Computed values

- Ba2HfS2Te2 in I4/mmm: HSE06 (remark: doubtful: it includes the strain energy of another functional's geometry) heat of formation -1.94 eV per atom
- Cd2Hg3STe4 in R3m: PET-MAD-S 1.6+D3(BJ) (machine-learned potential) heat of formation -0.36 eV per atom
- K3InNb2O8 in P-3m1: PBEsol heat of formation -2.26 eV per atom
- Nb2W2CN3 in Pmm2: PBEsol heat of formation -0.65 eV per atom
- Ba2GaSi3 in Pmm2: PBEsol heat of formation -0.47 eV per atom
- ScBiS in P4/nmm: PBEsol+SOC (remark: doubtful: it includes the strain energy of another functional's geometry) heat of formation -0.92 eV per atom
- Ti2Ge in I4/mmm: mBEEF (remark: doubtful: it includes the strain energy of another functional's geometry) heat of formation -0.50 eV per atom
- BaSr3SnGe3 in Pmm2: PET-MAD-S 1.6 (machine-learned potential) heat of formation -0.74 eV per atom
- AgCu3 in Cmmm: r2SCAN heat of formation 0.12 eV per atom
- Y2SeH4 in R-3m: r2SCAN+D3(BJ) heat of formation -1.17 eV per atom
- TiNi2Al3 in P4/mmm: GAM heat of formation -0.59 eV per atom
- Pt2ZnAl in P4/mmm: r2SCAN+SOC heat of formation -0.80 eV per atom
- Mo2AlSb3 in P-4m2: r2SCAN heat of formation 0.04 eV per atom
- TaTiMo2 in C2/m: r2SCAN+D3(BJ)-ATM+SOC heat of formation -0.07 eV per atom
- KInS2 in R-3m: LDA heat of formation -1.05 eV per atom
- W2PtPd3 in Pmm2: optB88-vdW heat of formation -0.16 eV per atom